Q: What does r²SCAN with semicore states give for an O atom (bonded to 2 In, 1 Ga and 1 Zn at 1.85 to 2.47 Å) in amorphous InGaZnO4 of low density (5.53 g/cm³) (defect-free, quenched sample 3) (remark: such values missed their lab check; a learned potential made the glass)?
A: The quadrupole coupling C_Q of ¹⁷O is 5.05 MHz.